compound & symmetry & functional & remark & magnitude of the spin polarisation P at the Fermi energy [%] \\
\hline
Pb8Tb18RuI18 & P-3m1 & r²SCAN+rVV10 & 4f moments left out; the magnetic order is undecided & 10 \\